First-principles data

Cu2FeSnS4 (copper iron tin sulfide) (Fmm2, No. 42) was studied in PBE0, where its largest spin moment on one atom equals 3.412 μB.